Calculated properties

Compound, Symmetry, Case, Functional, Result
Ta4TcC4, I4/m, -, r²SCAN, theoretical density 13.57 g/cm3; atomisation energy per atom 8.21 eV per atom; density of states at the Fermi energy 0.312 per eV per atom
TiMo2C2, R-3m, (01-18) surface, r²SCAN, specific surface energy 2.2 J/m^2